DFT results

Task: estimate the r²SCAN+rVV10 result for rhombohedral SnSb (#160).
Answer: density 6.96 g/cm³, energy above competing phases 34 meV/atom, cohesive energy 3.11 eV/atom and states at Fermi level 0.46 per eV per atom
In the lab, SnSb (phase not stated) shows a density of 6.94 g/cm³.

Q: What does r²SCAN+rVV10 give for NaLiTe (P4/nmm)?
A: The density is 3.55 g/cm³, the energy above competing phases is -20 meV/atom and the cohesive energy is 2.91 eV/atom.

Q: What does r²SCAN give for monoclinic KCu3S2 (#12)?
A: The density is 4.58 g/cm³, the energy above competing phases is 23 meV/atom and the cohesive energy is 3.65 eV/atom.
Experimentally, it has a density of 4.46 g/cm³ (CsAg3S2 type, X-ray density, X-ray diffraction).

Task: estimate the r²SCAN+rVV10 result for monoclinic ZnAs2 (#14).
Answer: density 5.19 g/cm³, energy above competing phases -73 meV/atom and cohesive energy 2.80 eV/atom
When it is measured, the density is 4.94 g/cm³ (monoclinic).

Q: What does r²SCAN+rVV10 give for monoclinic TiO(SeO4) (#9)?
A: The density is 3.82 g/cm³, the energy above competing phases is 21 meV/atom and the cohesive energy is 4.91 eV/atom.

Task: estimate the r²SCAN+rVV10 result for RbNaTe (Pnma).
Answer: density 3.69 g/cm³, energy above competing phases -48 meV/atom and cohesive energy 2.70 eV/atom

Task: estimate the r²SCAN+D4 result for monoclinic Sb2OSeS (#12).
Answer: density 5.34 g/cm³ and energy above competing phases 3 meV/atom

Task: estimate the PBE result for LiCoP (P4/nmm).
Answer: density 4.08 g/cm³, energy above competing phases 0 meV/atom, cohesive energy 4.05 eV/atom and states at Fermi level 0.69 per eV per atom